Simulation summary

We ran HSE06//r²SCAN+rVV10 on the reaction HBr(g) → HBr(surface, split or whole) on HBr-treated amorphous InGaZnO4 (bare before treatment, 0.9 HBr/nm² adsorbed) (1.16 nm^2 surface supercell) (remark: not checked against measurements; one patch of a glass that a learned potential made) and found that its mean reaction energy (from zero up to this coverage) is -2.55 eV. We ran HSE06 ΔSCF on r²SCAN+rVV10 geometries on an O atom (in CO2; bonded to C, and to Si of the surface) of reacted CO2 (turned into C2H3O2 (with CH3 from the slab, on Si)) on α-cristobalite SiO2(101) with 4.9 Si-CH3 per nm² (coverage 0.61 per nm²) (remark: its lab check passed, but had no case like this; other products may be lower) and found that its core-level O 1s binding energy (from the vacuum level of the adsorbate-free surface, calibrated to one measured line) is 537.94 eV and its core-level O 1s binding-energy shift (relative to the substrate's own line) is 1.19 eV.